{"formula": "GaAl5P4Sb2", "sg": "Cm", "xc": "HSEsol", "calculated widest gap near the Fermi level [eV]": 0.995, "calculated gap between filled and empty levels [eV]": 0.995}
{"formula": "hcp Al (11-20) surface", "case": "d_slab = 5.7 Å", "xc": "GGA-PBE", "work function [eV]": 4.05, "measured": "Al (Fm-3m): work function = 4.24 eV (298 K, contact potential difference)"}
{"formula": "TiMoN2", "sg": "P-3m1", "case": "(10-10) surface, 12.2 Å film", "xc": "LDA", "mean distance to the nearest neighbour [Å]": 2.071, "distance between the film's outermost nuclei [Å]": 10.94, "shortest distance between two atoms [Å]": 1.963}
{"formula": "Tl3Br2I", "sg": "P-6m2", "xc": "SCAN", "calculated widest gap near the Fermi level [eV]": 2.071, "calculated gap between filled and empty levels [eV]": 2.071}